Computed values

With DFT (r2SCAN), we obtain for Co6UGe6 (#191) an ε_2^inter(0.5 eV) of 44, an ε_2^inter(0.75 eV) of 35, an ε_2^inter(1 eV) of 34, an ε_2^inter(1.25 eV) of 28, an ε_2^inter(1.5 eV) of 25 and an ε_2^inter(2 eV) of 17. With DFT (r2SCAN), we obtain for AuCoSc2 (#123) an electronic DOS at the Fermi energy of 0.47 per eV per atom. With DFT (r2SCAN), we obtain for Sn3Pt4ScSr2 (#115) an unscreened Drude plasma frequency ħω_p of 3.44 eV, a lowest unscreened intraband plasma energy over electric-field directions of 2.19 eV, an energy of the lowest plasmon mode of 12.37 eV, a Q_LSP (−ε′/ε″) at 633 nm of 0.37, a solar absorptance at zero transmittance of 43 % and a visible transmittance T_vis at a film thickness of 10 nm of 40 %. Calculations on Pd9ScLa2 (#123) with DFT (r2SCAN) yield an ε′(633 nm) of 18 and an ε″(633 nm) of 21.